Simulation summary

| Formula | Case | Method | Remark | Quadrupole coupling C_Q of ¹⁷O [MHz] |
|---|---|---|---|---|
| amorphous form of InGaZnO4 | O atom (bonded to 2 In and 1 Ga; 3.32 Å from the defect) at an O vacancy (charge 0; the missing O was bonded to 1 In, 2 Ga and 1 Zn; nearest metals Ga at 1.5 Å, Ga at 1.7 Å, Zn at 2.2 Å, In at 2.4 Å and Ga at 3.5 Å) | HSE06 on r²SCAN geometries | such values missed their lab check; a learned potential made the glass; the sign means little, as η is near 1 | -4.35 |